Simulation summary

Ba2Mg4SbAs3 [Cm] by DFT (PBEsol) => mean bond length at the Sb site for 4-fold coordination 2.841 Å, mean bond length at the As site for 4-fold coordination 2.723 Å